First-principles data

With r²SCAN+rVV10, we obtain for the reaction Hf-N-H* + AlCl3 → Hf-N-AlCl2* + HCl (next cycle's ligand exchange; following N-H* + HfCl4 → N-HfCl3* + HCl and then N-HfCl3* + NH3 → N-HfCl2(NH2)* + HCl and then N-HfCl2(NH2)* + NH3 → N-HfCl(NH2)2* + HCl and then N-HfCl(NH2)2* + NH3 → N-Hf(NH2)3* + HCl; the grafted Hf is bonded to one N and two NH2 of the surface) on β-Si3N4(0001) terminated with 6.0 NH2 and 6.0 NH groups per nm² (1.50 nm² simulation cell) a zero-point correction to the adsorption energy before reaction of 0.03 eV and a zero-point correction to the reaction energy (from the separated reactants to the separated products) of -0.08 eV.

With r²SCAN-D4//ωB97X-D3(BJ), we obtain for the appearance of Cl⁺ from gaseous RuF2Cl under electron impact (co-products: RuF2 + 2 e⁻) (remark: not checked against measurements) a thermochemical threshold energy at 0 K of 15.78 eV.